DFT results

Within r²SCAN+rVV10//rev-vdW-DF2, the reaction SiFN(CH3)2* → SiN(CH3)2* + F* on Ni-terminated δ-Ni2Si(100) (axes b < a < c) (remark: the same calculation in rev-vdW-DF2 missed its lab check) is found to have an energy barrier for the surface reaction from the adsorbed initial state of 1.36 eV. NHNH(a) → NHN(a) + H(a) on the Cu(111) facet was studied in optB88-vdW//rev-vdW-DF2 (remark: the same calculation in rev-vdW-DF2 missed its lab check), where its energy barrier for the surface reaction from the adsorbed initial state equals 1.20 eV and its energy of the activated complex relative to the reactant in the gas phase equals 0.29 eV.